Calculated properties

PBE0-D3(BJ) gives gaseous [InH2(SH)]2 a d(In-H), centre to ligand of 1.710 Å, a d(In-S), centre to ligand of 2.602 Å, an IAO partial charge of the central In atom of 0.52 e, a QTAIM charge on the central In of 1.17 e and an interatomic distance between the two central atoms of 3.588 Å.
ωB97X-D3(BJ) predicts that gaseous InHMe⁺ (singlet, cation of: hydrido(methyl)indium) has a r(In-H) (center to ligand) of 1.663 Å, an In–C distance of 2.074 Å and a C–In–H angle of 180 deg.
PBE0-D3(BJ) predicts that gaseous InH2Cl has a d(In-H), centre to ligand of 1.706 Å, a d(In-Cl), centre to ligand of 2.345 Å, an IAO partial charge of the central In atom of 0.76 e and a QTAIM charge on the central In of 1.26 e.
ωB97X-D3(BJ) predicts that the exchange reaction In(CH3)3(g) + Si2H6(g) → InH(CH3)2(g) + CH3SiH2SiH3(g) has a distance between the newly bonded In and H atoms in the first product of 1.74 Å, a Mayer bond order between the newly bonded In and H atoms in the first product of 0.93, a Hirshfeld charge of In in the first product of 0.55 e, a Si–C internuclear separation for the new bond in the second-listed product of 1.88 Å, a Mayer's bond order for the new silicon-carbon bond in the second-listed product of 1.11 and a Hirshfeld charge of the reaction-site Si atom in the second product of 0.23 e.
ωB97X-D3(BJ) gives gaseous InH2(NEtMe)⁻ (doublet, anion of: (ethylmethylamido)dihydridoindium) a r(In-H) (center to ligand) of 1.785 Å, an In–N distance of 2.146 Å, an angle subtended at In by two H atoms of 113 deg, a smallest ∠(H–In–N) of 103 deg and a largest hydrogen–indium–nitrogen bond angle of 110 deg.
ωB97X-D3(BJ) gives gaseous InHF2⁺ (doublet, rearranged, cation of: difluorohydridoindium) an In–H distance of 3.009 Å and a shortest In–F distance of 1.913 Å.
PBE0-D3(BJ) gives gaseous InHI2 a d(In-H), centre to ligand of 1.706 Å, a d(In-I), centre to ligand of 2.649 Å, an IAO partial charge of the central In atom of 0.55 e and a QTAIM charge on the central In of 1.14 e.
ωB97X-D3(BJ) gives gaseous InH(NMe3)⁺ (doublet, cation of: hydrido(trimethylamine)indium) a r(In-H) (center to ligand) of 1.754 Å, an In–N distance of 2.293 Å and a H–In–N angle of 105 deg.
ωB97X-D3(BJ) gives gaseous InHCl (name: chlorohydridoindium) an In–H distance of 1.758 Å, an In–Cl distance of 2.350 Å and a Cl–In–H angle of 115 deg.
ωB97X-D3(BJ) predicts that gaseous InH2(tBu)⁻ (doublet, anion of: (tert-butyl)dihydridoindium) has a r(In-H) (center to ligand) of 1.796 Å, a r(In-C) (center to ligand) of 2.245 Å, a C–In–H angle of 107 deg and an angle subtended at In by two H atoms of 111 deg.
ωB97X-D3(BJ) gives gaseous InH3⁻ (doublet, anion of: indium trihydride) a r(In-H) (center to ligand) of 1.784 Å and an angle subtended at In by two H atoms of 111 deg.
ωB97X-D3(BJ) predicts that gaseous InH(NMe2)2⁺ (doublet, cation of: bis(dimethylamido)hydridoindium) has a r(In-H) (center to ligand) of 1.669 Å, a minimum center–ligand bond length r(In–N) of 1.952 Å, a longest In–N distance from the central atom to a ligand of 2.236 Å, a smallest ∠(H–In–N) of 106 deg, a largest hydrogen–indium–nitrogen bond angle of 150 deg and an angle subtended at In by two N atoms of 104 deg.
PBE0-D3(BJ) predicts that gaseous InHMe2 has a d(In-H), centre to ligand of 1.738 Å, a d(In-C), centre to ligand of 2.158 Å, an IAO partial charge of the central In atom of 0.86 e and a QTAIM charge on the central In of 1.19 e.
ωB97X-D3(BJ) gives gaseous InHFCl (name: chlorofluorohydridoindium) an In–H distance of 1.683 Å, an In–F distance of 1.942 Å, an In–Cl distance of 2.297 Å, a Cl–In–F angle of 109 deg, a Cl–In–H angle of 129 deg and a F–In–H angle of 122 deg.
PBE0-D3(BJ) predicts that gaseous InH2(hmds) (hmds: bis(trimethylsilyl)amido) has a d(In-H), centre to ligand of 1.717 Å, a d(In-N), centre to ligand of 2.057 Å, an IAO partial charge of the central In atom of 0.73 e and a QTAIM charge on the central In of 1.27 e.